compound & case & theory & remark & result \\
\hline
GaN(10-10), with one OH on each top Ga and one H on each top N, after replacing 2.0 OH per nm² by Br & 0.99 nm² cell & r2SCAN+rVV10 & - & Bader charge state (average net charge) of newly added Br attached to 1 Ga -0.56 e; average Br–Ga distance for added Br with 1 bonded Ga neighbours 2.339 Å \\
initially clean rutile GeO$_{2}$(110) with 3.7 O atoms per nm² each replaced by 2 Br atoms & 1.07 nm² surface cell & r2SCAN+rVV10 & a rebuilt layer, which a real surface needn't reach; sensitive to the slab's thickness; this coverage is unstable against its neighbours, or a lower structure was missed & Bader charge state (average net charge) of newly added Br attached to 1 Ge -0.41 e; average Br–Ge distance for added Br with 1 bonded Ge neighbours 2.318 Å \\